The v_{O}⁰ defect (site 2 of 8) in SiGeO₄ (#1) (cell size N_atoms = 24) was studied in PBEsol, where its mean outward shift of the defect site's first shell of neighbours equals -0.164 Å.

Within r²SCAN, the Te_{Se}⁰ defect (site 1 of 2) in a sheet of MoSeTe (cell size N_atoms = 36) is found to have a theoretical gap between filled and empty levels of 0.165 eV.

Within WC, a nanosheet of Pt₃Te₂Se₄ is found to have an ionization energy of 5.32 eV.

Within PBE, the Te_{Se}⁰ defect (site 2 of 7) in Nb₄Se₇Te (#156) (supercell size: 36 atoms, reference: pure elements) (remark: doubtful: it includes the strain energy of another functional's geometry) is found to have a defect formation energy of 0.90 eV.

Within PBE, a (112̄0)-oriented WC-type niobium mononitride surface (slab thickness = 8.8 Å) is found to have a density of states within about 0.2 eV of the Fermi level of 0.548 states/eV per atom.

Within PBE, a neutral Si vacancy in Cu2CoSiS4 (I-42m) (32-atom cell) (remark: not the ground state) is found to have a mean outward shift of the defect site's first shell of neighbours of 0.073 Å and a largest shift of a host atom of 0.152 Å.

Within PBE+D3(BJ), gamma-indium monoselenide (#160) is found to have a lattice constant a of 4.038 Å, a lattice constant c of 24.91 Å, a density of 5.488 g/cm³, a mean distance to the nearest neighbour of 2.662 Å and a mean spacing of the layers of 8.305 Å. Measurements on InSe (R3m) find a = 4, c = 24.946 Å (γ-3R, single crystal) and a density of 5.53 g/cm³ (rhombohedral).

Within PBE, the (110) face of hafnon (hafnium orthosilicate) (slab thickness = 9.4 Å) is found to have a theoretical band gap of 4.42 eV. In the lab, bulk HfSiO4 (amorphous) shows a band gap of 6.0 eV.